Calculated properties

CaZnSn (001) surface (Pnma, No. 62), 11.9 Å film
functional: DFT (r2SCAN)
mean distance to the nearest neighbour: 2.846 Å
distance between the film's outermost nuclei: 10.99 Å
shortest distance between two atoms: 2.651 Å

NbAuAl (112̄0) surface (P6̄m2, No. 187), 8.7 Å film
functional: DFT (LDA)
remark: doubtful: the smearing may have much effect on the result
work function: 4.5 eV